Er2AsO2 (space group I4/mmm) by r²SCAN => E_form -2.80 eV/atom
Hf2Pt2TlSb (space group I-42d) by r2SCAN+D3(BJ) => E_form -0.88 eV/atom
lithium hexafluorogermanate (Li2GeF6) (space group P-31m) by SevenNet-0 (machine-learned potential) => E_form -2.68 eV/atom
InGa2AlP3Sb (space group Cm) by SG4 => E_form -0.20 eV/atom